DFT results

formula, system, functional, remark, core-level C 1s binding-energy shift (relative to C bonded to 3 H and C in gaseous SiH3(NEt2)) [eV], initial-state part of the C 1s shift (relative to C bonded to 3 H and C in gaseous SiH3(NEt2)) [eV], final-state (screening) part of the C 1s shift (relative to C bonded to 3 H and C in gaseous SiH3(NEt2)) [eV]
"hydroxylated α-cristobalite SiO2(101) (single silanols, 4.9 OH/nm²)", "C atom (in a molecule with no bond to the surface; bonded to 3 H and C; one of 2 alike) of intact adsorbed SiH3(NEt2), coverage 0.61 per nm²", r²SCAN ΔSCF on r²SCAN+rVV10 geometries, not checked against measurements, -0.10, 0.53, -0.63